First-principles data

Calculations on LuSbS [I4/mmm] with DFT-r2SCAN yield a heat of formation of -1.43 eV per atom.
With DFT-r2SCAN, we obtain for tantalum disilicide [P4/nmm, No. 129] a ρ0 × λ (∥ c) of 26.62 10⁻¹⁶ Ω m².
Calculations on CaMn2Ge2 [Fmmm] with PBEsol+DMFT yield a largest persistent d-electron local moment in the paramagnet of 3.308 μ_B and a largest instantaneous d-shell magnetic moment of 3.507 μ_B.
With DFT-HSE06, we obtain for SrCuSeF [P4/nmm, No. 129] (+2% uniaxial strain along [110], other dimensions held) (remark: without LO-TO splitting) a highest Γ-point phonon frequency of 293 cm-1.
Calculations on Nb2Al [I4/mcm] with DFT-HSE06 yield a D(E) averaged from about 0.2 eV below to about 0.2 eV above EF of 0.523 states/eV per atom.
With DFT-r2SCAN, we obtain for BaBiO₂Br [I4mm, No. 107] a static dielectric constant of 19.5.
Calculations on AlPS₃Se [P1, No. 1] (-0.8% biaxial strain in the (001) plane) with DFT-r2SCAN yield a lowest optical phonon frequency at Γ (imaginary shown as negative) of 83.44 cm-1, a mean high-frequency relative permittivity of 5.031 and a zero-frequency electronic refractive index (directional average) of 2.243.
With DFT-HSE06, we obtain for BaTaNO₂ [P4mm, No. 99] a heat of formation of -2.47 eV per atom.
Calculations on SrMgZn₂H₈ [Cmmm, No. 65] with optB86b-vdW (remark: doubtful: it includes the strain energy of another functional's geometry) yield a heat of formation of -0.05 eV per atom.
Calculations on CdInPS [R3m, No. 160] (-1.2% uniaxial strain along [0001]) with PET-OMAD-S (machine-learned potential) yield an atomic volume of 25.0 Å3/atom.
With PET-OMAD-S (machine-learned potential), we obtain for SrCaRh4Sn4 [Cmmm] (+3% uniaxial strain along [001]) a lowest optical phonon frequency at Γ (imaginary shown as negative) of 42.51 cm-1.
Calculations on SrRu2GeAs [I4mm] (+3% biaxial strain in the (001) plane) with PET-OMat-S (machine-learned potential) (remark: without LO-TO splitting) yield a highest Γ-point phonon frequency of 244 cm-1.
Calculations on Li₂AlBS₄ [I4̄, No. 82] with WC yield a CBM effective mass of 0.44 m_e.
Calculations on CrIr [Pmma] with r2SCAN+SOC yield a calculated VBM–CBM gap of 0.00 eV.
Calculations on ordered Hg₀.₅Zn₀.₅SiP₂ [I4̄, No. 82] with DFT-PBEsol yield a heat of formation of -0.21 eV per atom.
Calculations on Cd₄BeTe₅ [Imm2, No. 44] with PET-MAD-S 1.6 (machine-learned potential) yield an incompressibility of 40 GPa.